First-principles data

r2SCAN-D4//ωB97X-D3(BJ) predicts that the reaction of Ta(OH)Br$_{4}$ with H$_{2}$O to form Ta(OH)$_{2}$Br$_{3}$ and HBr in the gas phase (remark: the same calculation in ωB97M-V missed its lab check on activation energies) has an activation enthalpy at 298 K relative to the separated reactants on the singlet surface of -8.4 kJ/mol.
ωB97M-V//ωB97X-D3(BJ) predicts that the gas-phase abstraction Ru(acac)3 + H → Ru(CH3C(O)CHC(CH2)O)(acac)2 + H2 (acac: acetylacetonate) (remark: this method missed its lab check on activation energies) has a ΔH‡(298 K) relative to separated reactants on the triplet surface of 28.9 kJ/mol.
r2SCAN-D4//ωB97X-D3(BJ) gives the homogeneous gas reaction in which Sn(CH$_{3}$)$_{4}$ and Zn(C$_{2}$H$_{5}$)$_{2}$ swap ligands to yield Sn(C$_{2}$H$_{5}$)(CH$_{3}$)$_{3}$ and Zn(C$_{2}$H$_{5}$)(CH$_{3}$) (remark: not checked against measurements) an activation enthalpy at 298 K relative to the separated reactants on the singlet surface of 111.3 kJ/mol.
PBE0-D3(BJ)//ωB97X-D3(BJ) predicts that the gas-phase protolysis Co(EtCp)2 + HCl → Co(EtCp)Cl + EtCpH (EtCpH: 1-ethylcyclopentadiene) (remark: the same calculation in ωB97M-V missed its lab check on activation energies; part of the path wasn't followed, so the barrier may be higher) has a ΔH‡(298 K) from separated reactants on the quartet surface of 38.1 kJ/mol.
CCSD(T)//ωB97X-D3(BJ) predicts that the homogeneous gas reaction in which HfHI$_{3}$ and SiH$_{4}$ swap ligands to yield HfH$_{2}$I$_{2}$ and SiH$_{3}$I (remark: not checked against measurements; the saddle lies below the separated products; its basis overbinds saddles with such heavy atoms, so the barrier is probably too low) has an activation enthalpy at 298 K relative to the separated reactants on the singlet surface of 86.2 kJ/mol.
PBE0-D3(BJ)//ωB97X-D3(BJ) gives the oxidative addition reaction RhCl3 + H2S → RhH(SH)Cl3 in the gas phase (remark: the same calculation in ωB97M-V missed its lab check on activation energies; a ground state's spin is unsure) an activation enthalpy at 298 K relative to the separated reactants on the singlet surface of 23.6 kJ/mol.
PBE0-D3(BJ)//ωB97X-D3(BJ) gives the gas-phase abstraction Ir(EtCp)(CO)2 + O → Ir(cyclo[C(CH2CH2)CHCHCHCH])(CO)2 + OH (remark: the same calculation in ωB97M-V missed its lab check on activation energies; the saddle lies below the separated products) a ΔH‡(298 K) relative to separated reactants on the triplet surface of -31.3 kJ/mol.
r2SCAN-D4//ωB97X-D3(BJ) predicts that the gas-phase protolysis Pt(MeCp)(CH3)(OH)2 + H2O → Pt(MeCp)(OH)3 + CH4 (remark: the same calculation in ωB97M-V missed its lab check on activation energies) has an activation enthalpy at 298 K relative to the separated reactants on the singlet surface of 167.3 kJ/mol.
ωB97M-V//ωB97X-D3(BJ) gives the reaction of Si(CH$_{3}$)$_{4}$ with HI to form SiI(CH$_{3}$)$_{3}$ and CH$_{4}$ in the gas phase (remark: this method missed its lab check on activation energies) an activation enthalpy at 298 K relative to the separated reactants on the singlet surface of 133.1 kJ/mol.
ωB97M-V//ωB97X-D3(BJ) predicts that the gas-phase ligand exchange Nb(N(CH$_{3}$)$_{2}$)5 + Si$_{2}$H$_{6}$ → NbH(N(CH$_{3}$)$_{2}$)4 + CH$_{3}$N(CH$_{3}$)SiH$_{2}$SiH$_{3}$ (remark: not checked against measurements) has an activation enthalpy at 298 K relative to the separated reactants on the singlet surface of 43.3 kJ/mol.
PW6B95-D3(BJ)//ωB97X-D3(BJ) predicts that the gas-phase abstraction Si(CH3)3(N(CH3)2) + O → Si(CH3)3(N(CH2)(CH3)) + OH (remark: the same calculation in ωB97M-V missed its lab check on activation energies) has a ΔH‡(298 K) relative to separated reactants on the triplet surface of -21.2 kJ/mol.
ωB97M-V//ωB97X-D3(BJ) predicts that the gas-phase reaction MoH2Cp2 + SiH(OSiH3)3 → MoH(Si(OSiH3)3)Cp2 + H2 (second reactant: a molecular model of a hydride; surface modeled: silica) (remark: not checked against measurements) has an activation enthalpy at 298 K relative to the separated reactants on the singlet surface of 172.7 kJ/mol.
r2SCAN-D4//ωB97X-D3(BJ) predicts that the gas-phase reaction MoOCl3 + (CH3)2NNH2 → MoO(CH3N(CH3)NH)Cl2 + HCl (remark: the same calculation in ωB97M-V missed its lab check on activation energies) has a H(TS) − H(separated reactants) at 298 K on the doublet (S = 1/2) surface of -32.2 kJ/mol.
PBE0-D3(BJ)//ωB97X-D3(BJ) gives the homogeneous gas reaction in which SnH(CH$_{3}$)$_{3}$ and SiH$_{4}$ swap ligands to yield SnH$_{2}$(CH$_{3}$)$_{2}$ and SiH$_{3}$CH$_{3}$ (remark: not checked against measurements) an activation enthalpy at 298 K relative to the separated reactants on the singlet surface of 241.4 kJ/mol.
ωB97M-V//ωB97X-D3(BJ) gives the gas-phase abstraction Ir(Me-amd)(CO)2 + H → Ir(CH3NC(CH3)NCH2)(CO)2 + H2 (Me-amd: N,N'-dimethylacetamidinate) (remark: this method missed its lab check on activation energies) a H(TS) − H(separated reactants) at 298 K on the doublet (S = 1/2) surface of 13.4 kJ/mol.
PW6B95-D3(BJ)//ωB97X-D3(BJ) gives the gas-phase abstraction Rh(EtCp)(CO)2 + Br → Rh(cyclo[C(CHCH3)CHCHCHCH])(CO)2 + HBr (remark: the same calculation in ωB97M-V missed its lab check on activation energies; the saddle lies below the separated products) a H(TS) − H(separated reactants) at 298 K on the doublet (S = 1/2) surface of -22.2 kJ/mol.
PW6B95-D3(BJ)//ωB97X-D3(BJ) gives the gas-phase ligand exchange CoCl2 + SiH(CH3)3 → CoHCl + SiCl(CH3)3 (remark: not checked against measurements; the saddle lies below the separated products) a ΔH‡(298 K) from separated reactants on the quartet surface of 43.2 kJ/mol.
r2SCAN-D4//ωB97X-D3(BJ) gives Ru(CO)$_{4}$ + H$_{2}$S → RuH(SH)(CO)$_{4}$ (gas phase, oxidative addition) (remark: the same calculation in ωB97M-V missed its lab check on activation energies) an activation enthalpy at 298 K relative to the separated reactants on the singlet surface of -39.0 kJ/mol.
PW6B95-D3(BJ)//ωB97X-D3(BJ) gives the gas-phase protolysis MoO(CH3O)2Cl2 + CH3OH → MoO(CH3O)3Cl + HCl (remark: the same calculation in ωB97M-V missed its lab check on activation energies; the saddle lies below the separated products) an activation enthalpy at 298 K relative to the separated reactants on the singlet surface of 1.2 kJ/mol.
ωB97M-V//ωB97X-D3(BJ) gives the gas-phase abstraction Pt(CH3)2(cod) + Br → Pt(cyclo[CH2CH2CHCHCH2CHCHCH])(CH3)2 + HBr (cod: 1,5-cyclooctadiene) (remark: this method missed its lab check on activation energies; the saddle lies below the separated products) a H(TS) − H(separated reactants) at 298 K on the doublet (S = 1/2) surface of 7.4 kJ/mol.
r2SCAN-D4//ωB97X-D3(BJ) predicts that the gas-phase insertion pathway from NiCl$_{2}$ + SiCl$_{2}$ to Ni(SiCl$_{3}$)Cl (remark: the same calculation in ωB97M-V missed its lab check on activation energies; spin-contaminated) has an activation enthalpy at 298 K relative to the separated reactants on the singlet surface of -40.3 kJ/mol.
ωB97M-V//ωB97X-D3(BJ) gives the reaction of MoOClI$_{3}$ with HI to form MoOI$_{4}$ and HCl in the gas phase (remark: this method missed its lab check on activation energies; part of the path wasn't followed, so the barrier may be higher) an activation enthalpy at 298 K relative to the separated reactants on the singlet surface of 42.1 kJ/mol.
r2SCAN-D4//ωB97X-D3(BJ) predicts that the gas-phase protolysis of Si(CH$_{3}$)$_{3}$(N(CH$_{3}$)$_{2}$) by PH$_{3}$ to CH$_{3}$Si(CH$_{3}$)$_{2}$PH$_{2}$ + HN(CH$_{3}$)$_{2}$ (remark: the same calculation in ωB97M-V missed its lab check on activation energies) has an activation enthalpy at 298 K relative to the separated reactants on the singlet surface of 136.2 kJ/mol.
r2SCAN-D4//ωB97X-D3(BJ) gives the reaction of Sn(CH$_{3}$)$_{4}$ with N$_{2}$H$_{4}$ to form Sn(NH$_{2}$NH)(CH$_{3}$)$_{3}$ and CH$_{4}$ in the gas phase (remark: the same calculation in ωB97M-V missed its lab check on activation energies) an activation enthalpy at 298 K relative to the separated reactants on the singlet surface of 146.2 kJ/mol.